Relaxed structures from a DFT study of Ti on Al's site in a stack of amorphous Al2O3 between TiN(001) electrodes with 5.2 more O per nm²

They can include metastable forms and reference structures, such as a clean host or a free molecule. Learned potentials proposed many of the starting structures, and made any amorphous part.

A periodic cell (Al67N65O114Ti66), relaxed in HSE06:
312
Lattice="10.79 0 0 0 10.79 0 0.1492 -0.0123 27.499" pbc="T T T"
Ti 6.343 5.915 0.003
Ti 8.835 4.13 0.075
N 0.179 4.6 0.138
Ti 2.31 5.013 0.106
N 4.327 5.443 0.129
Ti 10.622 6.829 0.127
Ti 8.062 8.473 0.098
N 0.977 0.529 0.163
N 5.151 1.31 0.179
N 9.304 2.171 0.162
N 2.677 2.971 0.175
N 6.811 3.813 0.171
N 8.48 6.344 0.151
N 5.943 7.94 0.221
N 10.118 8.818 0.216
N 3.487 9.612 0.227
N 7.628 10.442 0.177
N 1.826 7.146 0.266
N 8.875 4.233 2.149
N 9.703 0.096 2.188
N 3.072 0.913 2.221
Ti 5.171 1.362 2.234
N 7.214 1.739 2.211
N 0.582 2.572 2.191
N 4.731 3.387 2.225
Ti 6.734 3.813 2.243
Ti 0.189 4.585 2.242
N 2.248 5.046 2.199
N 6.384 5.893 2.166
Ti 8.43 6.345 2.231
N 10.543 6.727 2.207
N 3.894 7.545 2.227
N 8.038 8.392 2.189
N 1.414 9.234 2.222
N 5.551 10.039 2.229
Ti 0.947 0.522 2.252
Ti 9.271 2.095 2.253
Ti 2.721 2.954 2.256
Ti 4.342 5.429 2.27
Ti 1.883 7.162 2.282
Ti 5.9 7.943 2.254
Ti 10.154 8.89 2.282
Ti 3.451 9.659 2.265
Ti 7.663 10.458 2.261
Ti 9.7 0.118 4.33
N 0.992 0.504 4.332
N 5.136 1.327 4.323
Ti 7.2 1.739 4.347
N 9.293 2.163 4.325
Ti 0.583 2.624 4.349
N 2.644 2.989 4.329
N 6.8 3.813 4.335
Ti 8.917 4.238 4.316
N 0.16 4.655 4.319
Ti 2.182 5.086 4.32
Ti 6.414 5.889 4.318
N 8.457 6.312 4.321
Ti 10.506 6.678 4.301
N 1.811 7.145 4.348
N 5.974 7.971 4.332
Ti 8.012 8.395 4.312
N 10.11 8.805 4.347
Ti 1.425 9.192 4.336
N 3.475 9.624 4.334
N 7.626 10.472 4.34
Ti 3.087 0.873 4.36
Ti 4.708 3.375 4.38
N 4.307 5.48 4.355
Ti 3.915 7.596 4.374
Ti 5.532 10.057 4.352
Ti 0.932 0.474 6.42
Ti 5.17 1.359 6.403
Ti 9.276 2.117 6.408
Ti 2.664 2.992 6.407
Ti 6.763 3.858 6.442
Ti 0.154 4.678 6.386
Ti 8.468 6.381 6.402
N 10.517 6.735 6.433
Ti 1.774 7.156 6.437
Ti 5.967 7.95 6.398
Ti 10.124 8.83 6.449
Ti 3.425 9.641 6.396
Ti 7.695 10.429 6.411
N 9.701 0.088 6.47
N 3.055 0.915 6.477
N 7.219 1.738 6.473
N 0.568 2.587 6.479
N 4.714 3.401 6.505
N 8.877 4.248 6.466
N 2.21 5.07 6.479
Ti 4.303 5.458 6.461
N 6.391 5.913 6.476
N 3.887 7.564 6.492
N 8.036 8.399 6.481
N 1.392 9.221 6.47
N 5.553 10.043 6.46
N 1.763 7.145 8.447
N 1.01 0.508 8.463
N 5.12 1.337 8.464
N 9.301 2.166 8.455
N 2.639 2.982 8.481
N 6.804 3.819 8.477
N 0.125 4.698 8.54
N 4.299 5.495 8.502
N 8.434 6.36 8.477
N 5.986 7.976 8.486
N 10.085 8.823 8.509
N 3.462 9.627 8.476
N 7.642 10.476 8.511
Ti 3.037 0.862 8.644
Ti 7.23 1.687 8.646
Ti 4.627 3.308 8.615
Ti 8.926 4.217 8.612
Ti 3.928 7.636 8.613
Ti 0.594 2.604 8.659
Ti 2.114 5.13 8.702
Ti 6.481 5.961 8.655
Ti 5.528 10.056 8.683
Ti 7.972 8.481 8.823
Ti 1.399 9.174 8.783
Ti 9.777 0.128 8.871
Ti 10.398 6.779 8.944
O 7.164 1.948 10.435
O 6.274 5.602 10.437
O 10.006 0.198 10.543
O 4.809 3.607 10.475
O 8.649 4.154 10.499
O 2.438 5.217 10.476
O 3.897 7.329 10.477
O 1.544 8.976 10.483
O 5.501 9.998 10.498
O 3.079 0.942 10.561
O 0.569 2.682 10.578
Al 4.372 5.536 10.628
Al 6.755 3.794 10.742
O 10.104 6.944 10.661
O 7.873 8.576 10.764
Al 9.993 3.507 11.474
Al 2.627 8.091 11.519
Al 1.979 1.953 11.607
Al 4.356 0.173 11.668
Al 9.234 8.021 11.788
Al 6.814 9.697 11.866
Al 7.299 1.529 12.21
O 2.638 3.451 12.246
Al 1.858 5.05 12.234
O 3.571 9.394 12.295
Al 10.077 0.131 12.371
O 9.067 2.329 12.431
O 6.367 3.156 12.447
O 4.466 5.297 12.386
O 8.24 10.725 12.352
O 5.945 0.36 12.513
O 0.116 4.613 12.501
O 10.402 9.138 12.547
Al 4.479 3.382 12.573
O 1.967 6.824 12.571
O 1.01 0.963 12.687
O 3.974 1.549 12.838
O 6.039 8.591 13.166
O 8.627 7.757 13.491
Al 4.383 8.805 13.737
Al 4.856 5.707 14.062
O 10.007 0.649 14.227
Al 9.271 2.513 14.181
Al 10.374 8.343 14.159
O 4.439 3.982 14.43
O 8.925 4.299 14.393
Al 10.755 4.704 14.39
O 1.89 5.006 14.368
O 3.857 7.207 14.374
Al 7.113 7.987 14.439
O 1.429 8.611 14.438
Al 0.956 1.365 14.471
O 6.546 6.139 14.466
Al 1.972 6.876 14.482
Al 4.005 1.112 14.554
O 10.7 6.585 14.619
O 0.131 2.915 14.668
O 2.58 2.091 14.845
O 3.806 10.126 14.814
O 7.923 1.669 14.951
Al 2.859 3.768 15.234
O 7.378 9.767 15.246
Al 7.729 5.134 15.304
Al 8.82 10.779 15.347
O 9.821 9.159 15.631
Al 2.237 9.626 15.56
O 1.341 0.275 15.871
O 5.12 1.537 15.858
Al 6.674 2.302 15.928
O 6.036 8.01 16.127
O 6.938 3.994 16.404
O 8.524 6.327 16.388
Al 10.695 6.508 16.437
O 1.647 6.872 16.363
O 10.694 4.784 16.543
O 4.357 5.542 16.648
Al 6.783 9.442 16.852
O 2.426 3.686 17.005
O 2.757 8.999 17.109
O 8.989 0.252 17.162
Al 5.282 6.853 17.158
Al 9.785 9.351 17.395
Al 1.376 0.677 17.646
O 6.857 1.785 17.645
O 0.182 2.014 17.623
Al 0.733 3.695 17.589
Al 5.08 1.373 17.785
O 3.341 0.717 17.872
Al 2.341 7.376 17.885
O 10.214 7.548 17.855
O 8.063 8.749 17.889
O 5.605 10.239 17.898
Al 3.676 4.6 17.961
Ti 8.26 6.917 18.046
O 0.48 9.979 18.035
O 4.867 3.227 18.223
Al 6.92 3.483 18.2
Al 3.995 9.544 18.173
Al 9.318 1.613 18.317
O 8.749 3.362 18.417
O 6.517 6.409 18.41
O 4.292 7.687 18.415
O 2.377 5.736 18.639
O 0.399 3.921 19.404
O 1.456 7.913 19.44
O 9.227 6.083 19.497
O 1.528 0.68 19.558
Al 3.238 1 19.701
Al 9.463 4.316 19.72
O 5.065 1.243 19.797
O 4.419 5.207 19.799
Al 10.537 7.404 19.843
Al 0.942 9.757 19.759
O 6.651 3.815 19.885
O 3.771 9.932 19.897
Al 5.387 6.85 19.954
O 9.286 1.156 20.062
O 10.019 9.155 20.12
O 3.084 2.746 20.219
Al 4.902 3.28 20.182
Al 2.91 6.09 20.302
O 6.214 8.492 20.291
Al 5.656 10.266 20.319
Al 1.541 3.421 20.715
Al 8.856 10.277 21.045
O 3.789 7.412 21.076
O 7.121 0.121 21.217
O 8.89 3.809 21.319
O 1.917 5.063 21.317
O 6.561 6.194 21.267
O 1.674 9.715 21.408
Al 6.938 4.39 21.553
O 10.706 6.828 21.609
Al 3.4 9.102 21.644
Al 9.646 2.065 21.71
Al 6.904 7.853 21.822
O 0.558 2.618 21.915
O 5.391 3.431 21.944
O 8.462 8.642 22.013
O 4.975 9.946 22.004
O 9.902 0.277 22.285
Al 0.946 5.745 22.592
Al 6.058 0.322 22.747
Al 0.685 10.394 22.732
Al 9.749 7.752 22.827
O 7.316 4.634 23.296
O 4.729 1.306 23.43
O 9.032 2.414 23.445
O 2.784 3.399 23.463
O 6.422 7.711 23.54
O 0.224 8.824 23.482
O 3.016 9.408 23.482
O 1.625 0.862 23.552
Al 4.519 3.284 23.573
O 0.148 4.544 23.647
O 2.028 6.702 23.614
Al 1.254 2.655 23.69
Al 9.023 4.286 23.722
O 9.061 6.431 23.747
O 4.687 5.258 23.832
O 7.362 10.587 23.849
Al 3.295 0.346 24.029
Al 6.292 5.927 24.011
Al 1.804 8.351 24.249
Al 8.533 1.048 24.509
Al 3.275 5.876 24.635
Al 6.959 9.01 24.69
O 4.887 3.282 25.438
O 9.721 0.24 25.524
O 0.702 2.858 25.488
Al 0.351 4.739 25.548
Al 8.773 6.46 25.543
O 9.21 4.508 25.566
O 6.922 5.997 25.649
O 3.811 7.285 25.578
O 3.263 0.75 25.703
O 7.446 1.79 25.661
O 2.16 5.067 25.726
O 8.24 8.265 25.66
O 5.693 9.698 25.665
O 10.643 6.531 25.8
O 1.572 9.078 25.773
Ti 4.897 3.344 27.138
Ti 9.862 0.105 27.27
Ti 0.754 2.51 27.332
Ti 3.998 7.529 27.323
Ti 3.241 0.892 27.407
Ti 7.339 1.697 27.379
Ti 5.653 9.977 27.396
Ti 1.572 9.245 27.48
